CuPt-ordered AlGaAs2(11-20), film thickness 10.1 Å / LDA / calculated smallest direct gap 1.090 eV